crystal, method, remark, result
amorphous Ta72Sr28 oxide, r2SCAN+rVV10, a learned potential made the glass, mass density ρm 7.061 g/cm³; tensile modulus 85.701 GPa; cation coordination number (mean) 6.335; mean nearest-neighbour bond distance 2.196 angstrom; ΔE_form -3.161 eV/atom
amorphous Sb24Se76, r2SCAN+rVV10, a learned potential made the glass, dens. 4.84 g/cm³
amorphous Hf₂₈Si₅.₃O₆₆.₇, r2SCAN+rVV10, a learned potential made the glass, mass density ρm 8.152 g/cm³; tensile modulus 126.073 GPa; cation coordination number (mean) 5.850; mean nearest-neighbour bond distance 2.047 angstrom; ΔE_form -3.589 eV/atom
amorphous Si₃₈.₄Al₄.₃O₅.₇N₅₁.₆, r2SCAN+rVV10, a learned potential made the glass, dens. 3.01 g/cm³
amorphous Cu69Hf31, r2SCAN meta-GGA, a learned potential made the glass, dens. 11.2 g/cm³
amorphous Si72Ba23B5 oxide, r2SCAN+rVV10, a learned potential made the glass, mass density ρm 3.146 g/cm³; tensile modulus 50.411 GPa; cation coordination number (mean) 4.674; mean nearest-neighbour bond distance 2.037 angstrom; ΔE_form -3.038 eV/atom
amorphous Si₃₃Al₂.₁O₅₆.₅N₈.₄, r2SCAN+rVV10, a learned potential made the glass, dens. 2.41 g/cm³
amorphous SbTeSe (atomic ratio Sb:Te:Se = 40:8:52), r2SCAN+rVV10, a learned potential made the glass, dens. 5.25 g/cm³
amorphous GeSbTe (atomic ratio Ge:Sb:Te = 47:21:32), r2SCAN+rVV10, a learned potential made the glass, mass density ρm 5.617 g/cm³; tensile modulus 38.111 GPa; average CN 3.200; mean nearest-neighbour bond distance 2.668 angstrom; ΔE_form 0.096 eV/atom
amorphous Y₁₆Al₁₂.₂Si₉.₉O₆₂, a learned potential, -, ρ_mass 3.837 g/cm³; number density (ρN) 76.590 atoms/nm³; mean coordination number (CN) of cations 5.224
amorphous AsTeSe (atomic ratio As:Te:Se = 45:29:26), r2SCAN+rVV10, a learned potential made the glass, mass density ρm 4.972 g/cm³; tensile modulus 18.167 GPa; average CN 2.490; mean nearest-neighbour bond distance 2.547 angstrom; ΔE_form 0.055 eV/atom
amorphous GeAsSeS (atomic ratio Ge:As:Se:S = 19:17:31:33), r2SCAN+rVV10, a learned potential made the glass, dens. 3.56 g/cm³
FeGeB glass (atomic ratio Fe:Ge:B = 80:8:12), r2SCAN meta-GGA, a learned potential made the glass, mass density ρm 7.533 g/cm³; average CN 12.205; mean nearest-neighbour bond distance 2.526 angstrom; ΔE_form 0.055 eV/atom
amorphous Ta64Ba36 oxide, r2SCAN+rVV10, a learned potential made the glass, dens. 6.88 g/cm³
amorphous Zn₁₇.₉Al₁₃.₇Sn₁₀O₅₈.₄, r2SCAN+rVV10, a learned potential made the glass, mass density ρm 4.973 g/cm³; tensile modulus 108.233 GPa; cation coordination number (mean) 4.647; mean nearest-neighbour bond distance 1.947 angstrom; ΔE_form -2.174 eV/atom
amorphous Zr₂₇.₉Ta₃Si₂O₆₇.₂, r2SCAN+rVV10, a learned potential made the glass, dens. 5.66 g/cm³
FeNbB glass (atomic ratio Fe:Nb:B = 66:20:14), r2SCAN meta-GGA, a learned potential made the glass, dens. 7.74 g/cm³
CoFeP glass (atomic ratio Co:Fe:P = 47:30:23), r2SCAN meta-GGA, a learned potential made the glass, dens. 7.62 g/cm³
amorphous AsSe, r2SCAN+rVV10, a learned potential made the glass, dens. 4.46 g/cm³
amorphous Ta₂₅.₃Te₃.₈O₇₀.₉, r2SCAN+rVV10, a learned potential made the glass, dens. 7.05 g/cm³
amorphous GaAsSeS (atomic ratio Ga:As:Se:S = 12:12:47.1:28.9), a learned potential, -, ρ_mass 3.722 g/cm³; number density (ρN) 35.112 atoms/nm³; mean coordination number (MCN) 2.417
amorphous Si38Hf34Al28 oxide, r2SCAN+rVV10, a learned potential made the glass, mass density ρm 4.829 g/cm³; tensile modulus 100.607 GPa; cation coordination number (mean) 4.831; mean nearest-neighbour bond distance 1.875 angstrom; ΔE_form -3.253 eV/atom
amorphous Al₂₄Mg₂₁.₃O₄₉.₈N₄.₉, r2SCAN+rVV10, a learned potential made the glass, dens. 2.96 g/cm³
amorphous GeTeSe (atomic ratio Ge:Te:Se = 19:11.3:69.7), a learned potential, -, ρ_mass 4.199 g/cm³; number density (ρN) 30.362 atoms/nm³; mean coordination number (MCN) 2.390
FeYB glass (atomic ratio Fe:Y:B = 60:8:32), r2SCAN meta-GGA, a learned potential made the glass, dens. 6.58 g/cm³
amorphous GeTeS (atomic ratio Ge:Te:S = 24:26:50), r2SCAN+rVV10, a learned potential made the glass, dens. 3.58 g/cm³
amorphous Sn₂₄.₄Ge₆.₄In₃O₆₆.₂, r2SCAN+rVV10, a learned potential made the glass, mass density ρm 6.188 g/cm³; tensile modulus 112.241 GPa; cation coordination number (mean) 5.686; mean nearest-neighbour bond distance 2.039 angstrom; ΔE_form -1.727 eV/atom
amorphous GeSeS (atomic ratio Ge:Se:S = 26:52:22), r2SCAN+rVV10, a learned potential made the glass, dens. 3.67 g/cm³
amorphous Ti₂₉.₁Ta₃.₆O₆₇.₃, r2SCAN+rVV10, a learned potential made the glass, dens. 4.49 g/cm³
amorphous Si₂₈Sc₉.₈O₄₅.₄N₁₆.₈, a learned potential, -, ρ_mass 2.802 g/cm³; number density (ρN) 77.111 atoms/nm³; mean coordination number (CN) of cations 4.385
FeCoP glass (atomic ratio Fe:Co:P = 52:23:25), r2SCAN meta-GGA, a learned potential made the glass, dens. 7.30 g/cm³
amorphous Sb₃Te₇, r2SCAN+rVV10, a learned potential made the glass, dens. 5.89 g/cm³